DFT results

Task: estimate the r2SCAN+SOC result for bismuth titanium niobate in P2$_{1}$.
Answer: spin splitting ΔE$_{VB}$ 4 meV, spin-orbit-induced spin splitting in the conduction band 98 meV and SOC-induced spin-splitting parameter α (conduction band) 0.49 eV Å